Computed values

tetragonal Al$_2$Fe$_4$TaTi(112) surface in P4/mmm, No. 123 by r²SCAN -> electron work function 4.63 eV
orthorhombic Bi$_9$Pb$_8$Te$_9$(010) surface in Amm2, No. 38 by r2SCAN+rVV10 -> electron work function 3.64 eV
tetragonal Ba$_2$GeO$_3$Sc(001) surface in P4/nmm, No. 129 by r2SCAN+rVV10 -> electron work function 1.46 eV
cubic Al$_3$Si(110) surface in Pm$\bar{3}$m, No. 221 by r²SCAN -> electron work function 4.22 eV
monoclinic C$_4$OSc$_6$(131) surface in C2/m, No. 12 by r²SCAN -> electron work function 3.55 eV
hexagonal B$_3$W(10$\bar{1}$2) surface in P6$_3$/mmc, No. 194 by r²SCAN -> electron work function 5.84 eV
hexagonal Al$_3$CuY$_2$(11$\bar{2}$2) surface in P6$_3$/mmc, No. 194 by r²SCAN -> electron work function 3.51 eV
orthorhombic Be$_2$SiTa$_3$(010) surface in Fddd, No. 70 by r²SCAN -> electron work function 4.81 eV
corundum-type O$_3$V$_2$(0001) surface by r2SCAN+rVV10 -> electron work function 3.45 eV; vs experimental value: O3V2 (R-3c): work function = 4.9 eV (average for clean surface)
rhombohedral AlNb$_6$Tc$_7$(8$\bar{3}$$\bar{5}$2) surface in R$\bar{3}$, No. 148 by r²SCAN -> electron work function 3.94 eV
monoclinic Al$_{13}$Ge$_2$Zr$_5$(22$\bar{3}$) surface in C2/m, No. 12 by r²SCAN -> electron work function 4.06 eV
orthorhombic Cu$_4$La$_3$Sn$_4$(011) surface in Immm, No. 71 by r²SCAN -> electron work function 3.61 eV